AgCuScY (P4mm, No. 99) by DFT-PBEsol → intrinsic resistivity at 300 K 30.3 μΩ·cm
CuAuCaSr (Amm2, No. 38) by DFT-r2SCAN → intrinsic resistivity at 300 K 16.8 μΩ·cm
Ga2Ti6As (P-62m, No. 189) by DFT-r2SCAN → intrinsic resistivity at 300 K 48.1 μΩ·cm
ordered Hf0.5Ti0.5N (Pmma, No. 51) by DFT-PBEsol → intrinsic resistivity at 300 K 21.6 μΩ·cm